When substitutional magnesium on the boron site paired with a nitrogen monovacancy in BN (F-43m, no. 216) (charge -1, spin 1/2, about Cs symmetry, nucleus: N with 4 B at 1.54 to 1.59 Å, 4.12 Å from the atom with the most spin, mean of 2 alike) is calculated with r2SCAN on HSE06 geometries (remark: in a test radical the isotropic part was over 25% off the all-electron value), the a_iso(¹⁴N) is 9.08 MHz and the ¹⁴N anisotropic hyperfine constant b (A∥ = a + 2b) is 1.05 MHz.

We ran DFT-HSE06 on substitutional zinc on the aluminum site in AlN (charge 0, spin 1/2, about C3v symmetry, nucleus: N with 3 Al at 1.85 to 1.89 Å and 1 Zn at 1.97 Å, 3.3 Å from the atom with the most spin, mean of 3 alike) and found that its a_iso(¹⁴N) is 1.91 MHz, its ¹⁴N anisotropic hyperfine constant b (A∥ = a + 2b) is 2.88 MHz, its ¹⁴N nuclear quadrupole coupling constant is 0.92 MHz, its ηQ is 0.50, its integrated spin magnetization in the atom's Voronoi volume is 0.052 electrons and its Ns↑ − Ns↓ in the atom's PAW sphere is 0.001 electrons.

When Rh on Si's site in beta-Si3N4 (P63/m) (charge -2, spin 3/2, about Cs symmetry, nucleus: N with 2 Si at 1.64 Å and 1 Rh at 2.04 Å, 2.04 Å from the atom with the most spin, mean of 2 alike) is calculated with DFT-HSE06, the a_iso(¹⁴N) is 5.85 MHz, the ¹⁴N anisotropic hyperfine constant b (A∥ = a + 2b) is 1.38 MHz, the ¹⁴N nuclear quadrupole coupling constant is -1.44 MHz, the ηQ is 0.16, the integrated spin magnetization in the atom's Voronoi volume is 0.133 electrons and the Ns↑ − Ns↓ in the atom's PAW sphere is 0.007 electrons.

When N on O's site next to O on N's site in Si2N2O (Cmc21) (charge +1, spin 1/2, about C1 symmetry, nucleus: N with 3 Si at 1.70 to 1.74 Å, 2.68 Å from the atom with the most spin) is calculated with DD-PBE0 on HSE06 geometries, the a_iso(¹⁴N) is 8.31 MHz, the ¹⁴N anisotropic hyperfine constant b (A∥ = a + 2b) is 2.89 MHz, the ¹⁴N nuclear quadrupole coupling constant is -2.13 MHz and the integrated spin magnetization in the atom's Voronoi volume is 0.049 electrons.

When interstitial Pt in wurtzite GaN (P63mc) (charge +3, spin 1/2, about C1 symmetry, nucleus: N with 4 Ga at 1.96 to 2.03 Å and 1 Pt at 2.39 Å, 2.39 Å from the atom with the most spin) is calculated with r2SCAN on HSE06 geometries (remark: this charge is never the stable one; in a test radical the isotropic part was over 25% off the all-electron value), the a_iso(¹⁴N) is 45.3 MHz and the ¹⁴N anisotropic hyperfine constant b (A∥ = a + 2b) is 11.4 MHz.